DFT results

Crystal; Symmetry; Case; Method; Remark; Result
InAlPSb; R3m, No. 160; -3.6% biaxial strain in the (0001) plane, other dimensions held; PET-MAD-S 1.6 (machine-learned potential); -; "strain-induced change in total energy 29.93 meV atom⁻¹; direction-averaged in-plane stress σip (positive for tension) -5.267 GPa"
GaS; R-3m, No. 166; +1.5% shear strain between [11-20] and [0001]; BEEF-vdW; -; "strain-induced change in total energy 0.062 meV atom⁻¹; shear stress τ 0.033 GPa"
Mg3RhGa2; Immm, No. 71; +1% uniaxial strain along [100]; MACE-MPA-0 (machine-learned potential); doubtful: it relaxed to a cell whose proportions differ from the given one's by over 8%; "strain-induced change in total energy 0.295 meV atom⁻¹; applied uniaxial stress (σ > 0 for tension) 0.497 GPa"
bromellite (BeO); -; +1% uniaxial strain along [1-100]; DFT-PBEsol; -; "strain-induced change in total energy 0.831 meV atom⁻¹; applied uniaxial stress (σ > 0 for tension) 3.875 GPa"
SrZn2O3; Immm; -4.5% biaxial strain in the (001) plane; vdW-DF2; -; "strain-induced change in total energy 34.94 meV atom⁻¹; direction-averaged in-plane stress σip (positive for tension) -9.310 GPa"
L12 Ni3Co; Pm-3m; +2.4% biaxial strain in the (001) plane, other dimensions held; MEAM (force field); -; "strain-induced change in total energy 15.82 meV atom⁻¹; direction-averaged in-plane stress σip (positive for tension) 9.059 GPa"
Pb3Sn2SeTe4; R-3m; -0.8% biaxial strain in the (11-20) plane; DFT-PBEsol; -; "strain-induced change in total energy 1.206 meV atom⁻¹; direction-averaged in-plane stress σip (positive for tension) -0.778 GPa"
BaSrTe2; P4/mmm, No. 123; -2% uniaxial strain along [001]; DFT-PBEsol; -; "strain-induced change in total energy 4.406 meV atom⁻¹; applied uniaxial stress (σ > 0 for tension) -1.830 GPa"
In3GaN4; I-42m, No. 121; +3% biaxial strain in the (001) plane, other dimensions held; GFN1-xTB (tight binding); -; "strain-induced change in total energy 15.23 meV atom⁻¹; direction-averaged in-plane stress σip (positive for tension) 4.766 GPa"
Sc2Se3; Immm, No. 71; +0.5% uniaxial strain along [010]; DFT-r2SCAN; -; "strain-induced change in total energy 0.234 meV atom⁻¹; applied uniaxial stress (σ > 0 for tension) 0.672 GPa"
CdZn4Se5; R3m, No. 160; -2.25% biaxial strain in the (0001) plane; DFT-PBEsol; -; "strain-induced change in total energy 8.897 meV atom⁻¹; direction-averaged in-plane stress σip (positive for tension) -2.768 GPa"
MgHg2Zn3Te6; P3m1, No. 156; -1.2% uniaxial strain along [0001]; DFT-r2SCAN; -; "strain-induced change in total energy 1.010 meV atom⁻¹; applied uniaxial stress (σ > 0 for tension) -0.852 GPa"
Ga4AlP3As2; R3m, No. 160; +3% biaxial strain in the (10-10) plane; MACE-MPA-0+D3(BJ) (machine-learned potential); -; "strain-induced change in total energy 17.83 meV atom⁻¹; direction-averaged in-plane stress σip (positive for tension) 4.353 GPa"
chalcopyrite CuBS2; -; +2% biaxial strain in the (110) plane; DFT-r2SCAN; -; "strain-induced change in total energy 8.863 meV atom⁻¹; direction-averaged in-plane stress σip (positive for tension) 4.915 GPa"
ZrTiTe4; P2/m, No. 10; -1% uniaxial strain along [001]; HSE06+D3(BJ); -; "strain-induced change in total energy 0.770 meV atom⁻¹; applied uniaxial stress (σ > 0 for tension) -0.932 GPa"
stannite Cu2CdSnS4; I-42m, No. 121; +3.6% uniaxial strain along [100]; BEEF-vdW; -; "strain-induced change in total energy 3.358 meV atom⁻¹; applied uniaxial stress (σ > 0 for tension) 1.427 GPa"
ZnS; P3m1; +2% biaxial strain in the (11-20) plane; Stillinger-Weber (force field); -; "strain-induced change in total energy 4.682 meV atom⁻¹; direction-averaged in-plane stress σip (positive for tension) 1.883 GPa"
Ba3InO; Pm-3m, No. 221; +1% biaxial strain in the (001) plane; SevenNet-l3i5 (machine-learned potential); -; "strain-induced change in total energy 0.998 meV atom⁻¹; direction-averaged in-plane stress σip (positive for tension) 0.457 GPa"
Sn3S2Se4; P-3m1, No. 164; +1.5% biaxial strain in the (0001) plane; DFT (LDA); doubtful: it relaxed to a cell whose proportions differ from the given one's by over 8%; "strain-induced change in total energy 3.924 meV atom⁻¹; direction-averaged in-plane stress σip (positive for tension) 1.734 GPa"
Sc3CuO6; P-1, No. 2; +1.5% biaxial strain in the (010) plane; DFT-r2SCAN; -; "strain-induced change in total energy 5.259 meV atom⁻¹; direction-averaged in-plane stress σip (positive for tension) 5.072 GPa"
Sr3Sc2O6; I4/mmm, No. 139; -1.2% biaxial strain in the (001) plane; vdW-DF3-opt1; -; "strain-induced change in total energy 3.464 meV atom⁻¹; direction-averaged in-plane stress σip (positive for tension) -2.996 GPa"
BaIn2TeSe3; C2, No. 5; -3% biaxial strain in the (100) plane, other dimensions held; PET-OMat-S+D3(BJ) (machine-learned potential); -; "strain-induced change in total energy 12.16 meV atom⁻¹; direction-averaged in-plane stress σip (positive for tension) -2.177 GPa"
Sr4Te3; R-3m; +2% uniaxial strain along [11-20]; DFT-HSE06; -; "strain-induced change in total energy 1.710 meV atom⁻¹; applied uniaxial stress (σ > 0 for tension) 0.693 GPa"
antimonselite (Sb2Se3); -; +2% uniaxial strain along [001], other dimensions held; MACE-MPA-0+D3(BJ) (machine-learned potential); -; "strain-induced change in total energy 1.539 meV atom⁻¹; applied uniaxial stress (σ > 0 for tension) 0.872 GPa"
Mg2PN3; Cmc21; -2% biaxial strain in the (100) plane; DFT-PBEsol; -; "strain-induced change in total energy 7.716 meV atom⁻¹; direction-averaged in-plane stress σip (positive for tension) -5.560 GPa"
c-BN; -; -1% uniaxial strain along [001]; DFT-r2SCAN; -; "strain-induced change in total energy 1.401 meV atom⁻¹; applied uniaxial stress (σ > 0 for tension) -7.610 GPa"
InGa3N4; P-4m2; +0.75% uniaxial strain along [100]; DFT-r2SCAN; -; "strain-induced change in total energy 0.519 meV atom⁻¹; applied uniaxial stress (σ > 0 for tension) 1.866 GPa"
LiSb3O4Cl2; Amm2, No. 38; +3% biaxial strain in the (100) plane, other dimensions held; vdW-DF3-opt2; -; "strain-induced change in total energy 11.64 meV atom⁻¹; direction-averaged in-plane stress σip (positive for tension) 3.584 GPa"
Mg2Cd4S3Se3; P3m1, No. 156; +2% biaxial strain in the (0001) plane, other dimensions held; DFT-r2SCAN; -; "strain-induced change in total energy 7.835 meV atom⁻¹; direction-averaged in-plane stress σip (positive for tension) 2.296 GPa"
MoPd4; R-3m, No. 166; +1.5% biaxial strain in the (0001) plane; MEAM (force field); -; "strain-induced change in total energy 5.166 meV atom⁻¹; direction-averaged in-plane stress σip (positive for tension) 3.549 GPa"
MgZnSe2; R-3m, No. 166; -3.6% biaxial strain in the (10-10) plane; SCAN+rVV10; -; "strain-induced change in total energy 25.05 meV atom⁻¹; direction-averaged in-plane stress σip (positive for tension) -6.003 GPa"
In2GaTeSe2; P3m1, No. 156; +1.6% uniaxial strain along [11-20]; r2SCAN+D3(BJ); -; "strain-induced change in total energy 1.435 meV atom⁻¹; applied uniaxial stress (σ > 0 for tension) 0.950 GPa"